{"compound": "GeHNb", "space_group": "P-6m2", "method": "r2SCAN", "heat of formation [eV atom⁻¹]": -0.4}
{"compound": "Al3Ca2Ge", "space_group": "Cm", "method": "r2SCAN", "heat of formation [eV atom⁻¹]": -0.4}